Crystal & Space group & Method & Volume per atom [Å³ per atom] \\
\hline
MoTa$_5$Si$_8$ & Amm2 & r2SCAN & 15 \\
Ca2Sb2O2Se3 & C2/m & PBEsol & 21 \\